| formula | case | functional | remark | result |
|---|---|---|---|---|
| amorphous phase of In-Ga-Zn-O with 3:1:1 cation stoichiometry | In atom (bonded to 5 O at 2.05 to 2.24 Å), melt-quench model no. 8, without defects | r2SCAN with semicore states | such values missed their lab check, which had only other elements; a learned potential made the glass | quadrupole coupling C_Q of ¹¹⁵In -269 MHz |
| amorphous ternary oxide containing indium and zinc in a mole ratio of 2 to 1 | In atom (bonded to 5 O and 1 H; to 5 O without the defect; 2.22 Å from the defect) at interstitial H (charge -1; as H on metal; nearest metals In at 1.9 Å, In at 2.0 Å, In at 2.2 Å, In at 3.0 Å and Zn at 3.3 Å) | HSE06 on r2SCAN geometries | such values missed their lab check, which had only other elements; a learned potential made the glass; usually not the lowest form at this charge; includes a lasting rearrangement of the glass | quadrupole coupling C_Q of ¹¹⁵In 168 MHz |
| amorphous In₂O₃ | In atom (neighbours O at 2.13, 2.13, 2.18, 2.26, 2.32 and 2.32 Å; nearest metal In at 3.17 Å; 3.32 Å from the defect) at an O vacancy (charge +2; the missing O was bonded to 4 In; nearest metals In at 2.1 Å, In at 2.3 Å, In at 2.6 Å, In at 2.7 Å and In at 3.3 Å) | r²SCAN | such values missed their lab check, which had only other elements; a learned potential made the glass | quadrupole coupling C_Q of ¹¹⁵In 108 MHz; field-gradient asymmetry η 0.57 |
| amorphous ternary oxide containing indium and gallium in a mole ratio of 2 to 1 | In atom (bonded to 6 O at 2.02 to 2.27 Å), melt-quench model no. 6, without defects | LAK on r2SCAN geometries | such values missed their lab check, which had only other elements; a learned potential made the glass | quadrupole coupling C_Q of ¹¹⁵In -208 MHz |